{"formula": "InAl2C", "sg": "P63/mmc", "xc": "HSE", "computed bandgap [eV]": 0.0}